Simulation summary

delafossite CuScO2 (space group R-3m); SevenNet-l3i5 (machine-learned potential); E_form: -2.38 eV/atom
magnesium indium zinc fluoride MgIn2ZnF6 (space group Fm-3m); HSE06 (remark: doubtful: it includes the strain energy of another functional's geometry); E_form: -2.47 eV/atom
Ga2Cu2STe3 (space group C2); r2SCAN+SOC; E_form: -0.40 eV/atom
titanium bismuth selenide Ti2Bi5Se12 (space group C2/m); HSE06; E_form: -0.54 eV/atom